First-principles data

With PET-OMat-S (machine-learned potential), we obtain for Cr3N [P-6m2, hexagonal] a lowest optical phonon at the zone centre (negative if imaginary) of -96.30 cm⁻¹.
Calculations on Ge7C [Pmm2, orthorhombic] with DFT (LDA) yield a lowest optical phonon at the zone centre (negative if imaginary) of 71.00 cm⁻¹.
With DFT-PBEsol, we obtain for GaZn2Sc3 [P-3m1, trigonal] (biaxially strained by -0.8% in the (0001) plane) a lowest optical phonon at the zone centre (negative if imaginary) of 100.9 cm⁻¹.
Calculations on MAX-phase GaTa2C (biaxially strained by -2.4% in the (0001) plane) with DFT-HSE06 yield a lowest optical phonon at the zone centre (negative if imaginary) of 63.33 cm⁻¹.
With PET-MAD-S 1.6 (machine-learned potential), we obtain for CuIrMo3Ti3 [R3, rhombohedral] a lowest optical phonon at the zone centre (negative if imaginary) of 113.5 cm⁻¹.
With DFT-PBEsol, we obtain for PbSi3Ge4 [P3m1, trigonal] a lowest optical phonon at the zone centre (negative if imaginary) of 32.59 cm⁻¹.
With PET-MAD-S 1.6 (machine-learned potential), we obtain for AuCsBr6 [R-3, rhombohedral] a lowest optical phonon at the zone centre (negative if imaginary) of 40.59 cm⁻¹.
Calculations on Al3InP2As2 [R3m, rhombohedral] (under an applied pressure of 6 GPa) with DFT-PBEsol yield a lowest optical phonon at the zone centre (negative if imaginary) of 42.70 cm⁻¹, a mean electronic relative permittivity of 9.245, a long-wavelength refractive index (mean over directions) of 3.041 and a birefringence (extraordinary less ordinary index) of 0.029.
With MACE-MPA-0 (machine-learned potential), we obtain for MnPtCaSi2 [I-4m2, tetragonal] a lowest optical phonon at the zone centre (negative if imaginary) of 114.2 cm⁻¹.
With AM05, we obtain for SrBaGe [F-43m, cubic] a lowest optical phonon at the zone centre (negative if imaginary) of 99.65 cm⁻¹.
Calculations on PdK2O2 [Cmc21, orthorhombic] with DFT-PBEsol yield a lowest optical phonon at the zone centre (negative if imaginary) of 22.66 cm⁻¹, a mean electronic relative permittivity of 4.296 and a long-wavelength refractive index (mean over directions) of 2.073.
With DFT-PBEsol, we obtain for Ga2CuAgTe3S [Cm, monoclinic] (biaxially strained by +1.5% in the (001) plane) a lowest optical phonon at the zone centre (negative if imaginary) of 42.88 cm⁻¹.